HSE06 run on ordered TiIn0.5Ga0.5 [P4/mmm] finished: volume = 17.1 Å³/atom
PET-OMAD-S+D3(BJ) (machine-learned potential) run on GaBNAs [P-6m2], -2% biaxial strain in the (0001) plane (remark: doubtful: it relaxed to a cell whose proportions differ from the given one's by over 8%) finished: volume = 14.6 Å³/atom
MS-PBEl run on Ru4CuAl5 [P-6m2] finished: volume = 13.9 Å³/atom
LDA run on Ba2ZnF6 [P-3m1], +0.75% uniaxial strain along [0001] finished: volume = 13.4 Å³/atom